Simulation summary

crystal, case, functional, combined contribution of all aluminum atoms to the net spin magnetisation [electrons], combined contribution of all magnesium atoms to the net spin magnetisation [electrons], combined contribution of all nitrogen atoms to the net spin magnetisation [electrons]
AlN, "Mg(Al)-Mg(Al) complex, -1 charge state, S = 1/2, symmetry close to Cs", DD-PBE0 on HSE06 geometries, 0.00, 0.03, 0.97